Computed values

crystal	space group	case	theory	remark	result
Al	Fm-3m	in tension along [110], other stresses relaxed	r²SCAN	-	volume change at 15% tensile strain 5.1 %; volume change at 17.5% tensile strain 5.5 %
MnP-type platinum silicide	-	-	PBEsol	not checked against measurements; the lattice has imaginary phonons at 295 K in one or more functionals	total Fermi surface area, summed over both spins 17.8 Å⁻²; ⟨vF⟩ 7.72 ×10⁵ m/s; electronic density of states at the Fermi energy, N(EF) 0.228 states/(eV atom)
titanium-doped tetragonal-phase ZrO2 (P42/nmc), doping level 12.5% of cation sites	-	0 GPa, Zr28Ti4O64 quasirandom supercell, single configuration	r²SCAN	not checked against measurements; the tetragonal cell is distorted, and is tetragonal only on average	orientationally averaged ε∞ 5.18
aqueous cleavage of the As-O bond of As(OH)2-OAs(OH)2 (a cluster model of the native oxide of a III-V compound of As) by H3PO4	-	adduct-free direct pathway, 1 M etchant, 3 added explicit waters	PBE0-D3(BJ)/SMD//B3LYP-D4	this method missed its lab check	ΔGRC relative to isolated reactants (T = 25 °C) 23.1 kJ/mol; Gibbs energy of the transition state relative to the separated reactants (As-O forms and As-O breaks, 25 °C) 59.8 kJ/mol; G(product complex) − G(separated reactants) at 25 °C 10.0 kJ/mol